Computed values

## tetragonal AlPt4La2GeSi2 (P4mm, no. 99), periodic 1/1 multilayer
MACE-MPA-0 (machine-learned potential) results
bulk modulus: 112 GPa

## hexagonal tungsten disulphide (P63/mmc, no. 194)
optB88-vdW results
bulk modulus: 60 GPa
experiment: bulk modulus = 61 GPa

## orthorhombic RhNiPt3CoFe2 (Pmm2, no. 25), periodic 1/1 multilayer
SevenNet-0 (machine-learned potential) results
bulk modulus: 169 GPa

## NiFe2Co (P-6m2)
PET-OMat-S (machine-learned potential) results
bulk modulus: 131 GPa

## monoclinic PdNiCo2Si3Ge (Pm, no. 6), periodic 1/1 multilayer
MACE-MPA-0 (machine-learned potential) results
bulk modulus: 167 GPa

## CoNiB2 (Amm2)
SevenNet-l3i5 (machine-learned potential) results
bulk modulus: 286 GPa

## tetragonal ordered GaSb0.5As0.5 (P-4m2, no. 115), periodic 2/2 multilayer
PET-MAD-S 1.6 (machine-learned potential) results
bulk modulus: 56 GPa

## trigonal ZrHfCN (P3m1, no. 156), periodic 1/1 multilayer
MACE-MPA-0 (machine-learned potential) results
bulk modulus: 241 GPa

## tetragonal Ru6ScZrC2 (P4/mmm, no. 123), periodic 1/1 multilayer
PBE results
bulk modulus: 250 GPa

## tetragonal ordered AlSb0.5As0.5 (P-4m2, no. 115), periodic 1/1 multilayer
r2SCAN results
bulk modulus: 64 GPa

## rhombohedral ordered In0.5Al0.5ScO3 (R3, no. 146)
MACE-MPA-0 (machine-learned potential) results
bulk modulus: 174 GPa

## orthorhombic CoFeB2 (Pmn21, no. 31)
MACE-MPA-0 (machine-learned potential) results
bulk modulus: 261 GPa